Computed values

Compound & Symmetry & Case & Theory & Volume [Å^3/atom] \\
\hline
Ni4SiGe3 & Pm & -1% uniaxial strain along [010] & PBE & 13.5 \\